First-principles data

LiNiPd2 (space group Cmmm, #65), transition: Curie | PBE linear response, mean field | Curie temperature TC in the mean-field approximation (linear-response method): 190 K
Be3Al4O9 (space group Cm, #8) | DFT (r2SCAN) | mass density: 3.53 g cm⁻³ | decomposition energy ΔEd (compound minus competing phases): 114 meV per atom | E_coh: 6.29 eV per atom
Sr2Au6Zn3 (space group R-3c, #167) | DFT (r2SCAN) | mass density: 11.45 g cm⁻³ | decomposition energy ΔEd (compound minus competing phases): -29 meV per atom | E_coh: 3.19 eV per atom | DOS at EF: 0.33 per eV per atom
NaLi2NbO4 (space group Pmn21) | DFT (r2SCAN) | shear modulus G: 25.2 GPa | E-modulus: 66 GPa
Y2HfO5 (space group Cm) | hybrid DFT (HSE06) | magnetic moment per atom: 0.00 μ_B/atom
alpha-NaAlO2 (space group R-3m) | DFT (r2SCAN) | magnetic moment per atom: 0.00 μ_B/atom
Ta2CN2 (space group P-3m1) | r²SCAN+rVV10 | magnetic moment per atom: 0.00 μ_B/atom
V2Ru2C (space group P6_3/mmc, #194) | DFT (r2SCAN) | maximum local moment m_max: 0.44 μB | saturation magnetic polarisation Js: 0.22 T | absolute DOS spin polarization at EF: 10 % | energy change from FM to the most stable non-FM ordering: 2.5 meV per magnetic atom
Cs2RhH5 (space group P4/mmm, #123) | DFT (r2SCAN) | cell volume per atom: 20.1 Å^3/atom
AlWO4 (space group C2/m, #12) | r²SCANh | calculated lowest direct bandgap: 2.21 eV | mass density: 7.75 g cm⁻³ [measured: density = 7.69 g/cm³ (single crystal)]
Cu3Mn4ThO12 (space group Im-3, #204), double counting: fixed, kelvin: 600 | PBEsol+DMFT at 600 K with a fixed double counting | proportion of states on the magnetic ions at the poorer edge of the DMFT band gap, defined as 0 if the gap is absent or set by a broad band: 0.0 %
VCuZn2Ga2 (space group P4/nmm, #129) | DFT (r2SCAN) | cell volume per atom: 13.6 Å^3/atom